First-principles data

compound & symmetry & functional & formation energy per atom [eV per atom] \\
\hline
La10MgTi7O30 & P3 & HSE06 & -3.5 \\